r2SCAN meta-GGA predicts that Cd1 Mg3 Se4 (I-42m) has an incompressibility of 51 GPa.
HSE06 hybrid DFT gives PbZn2O3 (Immm) (on the lattice of BaZn2O3) an incompressibility of 108 GPa.
PET-OMAD-S (machine-learned potential) gives In6AlAs7 (R3m) an incompressibility of 55 GPa.
r2SCAN meta-GGA gives Ag3 Mn3 Te8 V1 (R-3m) an incompressibility of 49 GPa.
EAM (force field) gives Co1 Cu5 (P2/m) an incompressibility of 134 GPa.
MACE-MPA-0 (machine-learned potential) gives Co2Ni2GeSi (P4mm) an incompressibility of 175 GPa.
r2SCAN meta-GGA gives Hf3 O2 Te2 Zr1 (P3m1) (at the lattice parameters of Hf<sub>3</sub>ZrC<sub>2</sub>Te<sub>2</sub>) an incompressibility of 123 GPa.
CHGNet 0.3.0 (machine-learned potential) predicts that PbCr2O5 (P21/m) (remark: not the ground state) has an incompressibility of 37 GPa.
DFT (PBEsol) predicts that F2 Nb1 O1 (P4/mmm) has an incompressibility of 144 GPa.
MACE-MPA-0 (machine-learned potential) predicts that Rb3NiH6 (Fm-3m) has an incompressibility of 14 GPa.
DFT (PBEsol) gives Ba5 Mg6 (P-6m2) an incompressibility of 18 GPa.
r2SCAN meta-GGA gives Ca4AsS2Cl (I4/mmm) an incompressibility of 51 GPa.